* Cd₃P₂S₂Sn (space group I4̄2d): r2SCAN+rVV10 D_calc 4.81 g cm⁻³, energy above the lowest-energy combination of other phases 1 meV/atom, cohesive energy per atom 3.06 eV atom⁻¹
* CFe₂Ti₂ (space group Fd3̄m): r²SCAN D_calc 5.95 g cm⁻³, energy above the lowest-energy combination of other phases 159 meV/atom, cohesive energy per atom 5.64 eV atom⁻¹, electronic density of states at the Fermi level N(E_F) 0.29 per eV per atom